Simulation summary

alpha-Bi$_2$Te$_3$, gadolinium dopant on a bismuth site (GdBi) by r2SCAN+rVV10 -> Bader charge of the Gd atom in charge state 0 1.75 e